First-principles data

Formula & Space group & Case & Theory & Remark & Isotropic ¹¹⁵In hyperfine coupling a [MHz] & Axial ¹¹⁵In hyperfine coupling b (A∥ = a + 2b) [MHz] \\
\hline
InGaZnO4 & P2/m, monoclinic & Zn_{Ga}-N_{O}, Ga and Zn ordered in rows, charge +3, spin 1/2, on the O site with 1 Ga and 3 In at a mean 2.15 Å, about C1 symmetry, nucleus: In with 5 O at 2.05 to 2.27 Å and 1 N at 2.28 Å, 2.28 Å from the atom with the most spin & r²SCAN on HSE06 geometries & the isotropic part lacks core polarization & 60.0 & 8.46 \\
bixbyite In2O3 & - & Al_{In}, charge +1, spin 1/2, on the In site with 6 O at a mean 2.19 Å, about C2 symmetry, nucleus: In with 6 O at 2.17 to 2.25 Å, 4.84 Å from the atom with the most spin, mean of 2 alike & DD-PBE0 on HSE06 geometries & the isotropic part lacks core polarization & -7.33 & 0.28 \\
ZB InP & - & V_{In}, charge 0, spin 1/2, about Cs symmetry, nucleus: In with 4 P at 2.56 to 2.57 Å, 4.36 Å from the atom with the most spin, mean of 2 alike & DD-PBE0 on HSE06 geometries & a lower, rearranged state exists; the state is in doubt; the isotropic part lacks core polarization & 219 & 6.91 \\